First-principles data

PET-OMat-S (machine-learned potential) predicts that tetragonal Co6Ti4MgLu (space group #139) has a shear modulus (Hill average) of 56.74 GPa, a Young's modulus (Hill average) of 148.7 GPa, an elastic constant C11 of 211.2 GPa, an elastic constant C12 of 88.14 GPa, an elastic constant C13 of 95.60 GPa and an elastic constant C33 of 195.0 GPa.